DFT results

Compound	Symmetry	Case	Method	Remark	Result
MgCd₂S₂Se	Imm2	(100)-oriented surface, 4.1 Å thick layer	r²SCAN	-	surface energy 0.4 J/m2
ordered Zr₀.₅Ti₀.₅Pd₇	P4/mmm	neutral Ti-on-Pd antisite (site 3 of 5), 32-atom simulation cell, with respect to the elemental phases	r²SCAN	-	formation energy -2.3 eV
Sc₂TiZn₆	P6/mmm	(101̄0)-oriented surface, 19.2 Å thick layer	GGA-PBEsol	-	surface energy 1.7 J/m2
BaAgInP₂	C2/m	(100)-oriented surface, 12.9 Å thick layer	r²SCAN+D4	-	electron affinity 3.1 eV
Ca₂AuBi	Fm3̄m	(110)-oriented surface, 7.9 Å thick layer	HSE	doubtful	work function 3.2 eV
ordered Mg₀.₅Cd₀.₅S	Pna2₁	(100)-oriented surface, 7.1 Å thick layer	MS-PBEl	doubtful: it includes the strain energy of another functional's geometry	surface energy 0.4 J/m2
Bi₂AsSe	R3̄m	-	SOGGA	doubtful: it includes the strain energy of another functional's geometry	formation energy -0.1 eV/atom
Hf6ReW2Pt3	Cmmm	-	SCAN	doubtful: it includes the strain energy of another functional's geometry	energy of mixing from Hf2RePt and Hf2WPt in the P4/mmm structure 0.417 meV/atom